DFT results

RPBE predicts that diffusion of the pair of substitutional Ta and a vacancy on Si sites along the (112)[1-10] symmetric tilt grain boundary in C11b MoSi2 (remark: not checked against measurements) has a defect segregation energy with respect to bulk MoSi2 (negative = bound) of -2.55 eV.